Calculated properties

When Co1 Fe8 Ni3 [P2/m] is calculated with DFT (PBEsol), the density is 8.531 g/cc, the nearest-neighbor distance averaged over all atoms is 2.409 angstrom, the unit cell dimension a is 4.866 angstrom, the lattice parameter b is 3.879 angstrom, the cell length c is 7.047 angstrom and the conventional unit-cell parameter β is 94.02 deg.
When Co3 Ta1 [Pmmn] is calculated with r2SCAN meta-GGA, the density is 12.14 g/cc, the nearest-neighbor distance averaged over all atoms is 2.445 angstrom, the unit cell dimension a is 4.200 angstrom, the lattice parameter b is 4.979 angstrom, the cell length c is 4.678 angstrom and the mean bond length between the Co site and its 12 nearest neighbours is 2.586 angstrom. Experiment gives Co3 Ta1 (α, Cu3Au type, Pm-3m) a density of 12.25 g/cm³ (X-ray density, metastable phase, X-ray diffraction).
We ran r2SCAN meta-GGA on Co2 Hf3 Si5 Zr2 [Pmm2] and found that its density is 7.276 g/cc, its nearest-neighbor distance averaged over all atoms is 2.448 angstrom, its unit cell dimension a is 3.880 angstrom, its lattice parameter b is 8.010 angstrom, its cell length c is 7.169 angstrom and its mean bond length between the Zr site and its 8 nearest neighbours is 2.952 angstrom.
We ran HSE06+D3 on C$_2$H$_4$N$_2$Te$_2$ [P2$_1$/c] and found that its density is 3.131 g/cc, its nearest-neighbor distance averaged over all atoms is 1.248 angstrom, its unit cell dimension a is 4.440 angstrom, its lattice parameter b is 8.992 angstrom, its cell length c is 8.742 angstrom and its conventional unit-cell parameter β is 108.9 deg.
When Al2 Cr1 Mn1 [P4/mmm] is calculated with DFT (PBEsol), the density is 5.176 g/cc, the nearest-neighbor distance averaged over all atoms is 2.608 angstrom, the unit cell dimension a is 2.650 angstrom, the cell length c is 7.349 angstrom and the mean bond length between the Cr site and its 12 nearest neighbours is 2.654 angstrom.
When YAgAl [Pnma] is calculated with r2SCAN meta-GGA, the density is 5.779 g/cc, the nearest-neighbor distance averaged over all atoms is 2.797 angstrom, the unit cell dimension a is 7.227 angstrom, the lattice parameter b is 4.558 angstrom, the cell length c is 7.809 angstrom and the shortest Ag nearest-neighbor distance is 2.639 angstrom.
When V5CuSi2 [P-4m2] is calculated with r2SCAN meta-GGA, the density is 6.136 g/cc, the nearest-neighbor distance averaged over all atoms is 2.385 angstrom, the unit cell dimension a is 4.604 angstrom, the cell length c is 4.781 angstrom and the mean bond length between the Cu site and its 14 nearest neighbours is 2.715 angstrom.
We ran r2SCAN meta-GGA on Ni1 Os1 Sc2 [P4/mmm] and found that its density is 8.759 g/cc, its nearest-neighbor distance averaged over all atoms is 2.751 angstrom, its unit cell dimension a is 3.212 angstrom, its cell length c is 6.226 angstrom and its mean bond length between the Os site and its 8 nearest neighbours is 2.748 angstrom.
When Br1 H2 I3 Y2 [P-3m1] (P-3m1 order with 20% unlike pairs) is calculated with HSE06+D3, the density is 5.123 g/cc, the nearest-neighbor distance averaged over all atoms is 2.664 angstrom, the unit cell dimension a is 3.937 angstrom and the cell length c is 30.92 angstrom.
When Al1 C4 Cs2 O12 Sc1 [P-1] is calculated with HSE06 hybrid DFT, the density is 3.394 g/cc, the nearest-neighbor distance averaged over all atoms is 1.529 angstrom, the unit cell dimension a is 4.888 angstrom, the lattice parameter b is 7.324 angstrom, the cell length c is 8.551 angstrom and the mean bond length between the Sc site and its 6 nearest neighbours is 2.087 angstrom.
When Ca2PdIrIn [Pnma] is calculated with r2SCAN meta-GGA, the density is 7.304 g/cc, the nearest-neighbor distance averaged over all atoms is 2.826 angstrom, the unit cell dimension a is 17.46 angstrom, the lattice parameter b is 4.358 angstrom and the cell length c is 5.900 angstrom.
When Ag2 C2 O6 Sr1 [P-3] is calculated with r2SCAN+rVV10, the density is 4.603 g/cc, the nearest-neighbor distance averaged over all atoms is 1.581 angstrom, the unit cell dimension a is 5.460 angstrom, the cell length c is 5.915 angstrom and the mean bond length between the Sr site and its 6 nearest neighbours is 2.478 angstrom.
We ran DFT (PBEsol) on Mo2Co5Ir [Amm2] and found that its density is 12.04 g/cc, its nearest-neighbor distance averaged over all atoms is 2.490 angstrom, its unit cell dimension a is 4.093 angstrom, its lattice parameter b is 5.168 angstrom, its cell length c is 8.852 angstrom and its mean bond length between the Ir site and its 12 nearest neighbours is 2.559 angstrom.
When Cd2 Pd1 Pt3 Y2 [P3m1] is calculated with r2SCAN meta-GGA, the density is 11.34 g/cc, the nearest-neighbor distance averaged over all atoms is 2.812 angstrom, the unit cell dimension a is 4.576 angstrom, the cell length c is 8.839 angstrom and the mean bond length between the Cd site and its 6 nearest neighbours is 2.760 angstrom.
When F6 N1 O2 P1 [C2/m] is calculated with r2SCAN+D3(BJ), the density is 2.796 g/cc, the nearest-neighbor distance averaged over all atoms is 1.472 angstrom, the conventional unit-cell parameter β is 91.23 deg, the shortest center-to-vertex distance in the F coordination polyhedron is 1.611 angstrom and the distance from F to its farthest first-shell neighbor is 1.622 angstrom.
We ran r2SCAN meta-GGA on Ge1 Na6 O8 S1 [I4$_1$/amd] and found that its density is 2.635 g/cc, its nearest-neighbor distance averaged over all atoms is 1.853 angstrom, its unit cell dimension a is 7.547 angstrom, its cell length c is 16.40 angstrom and its mean first-shell distance at the Na site is 2.316 angstrom.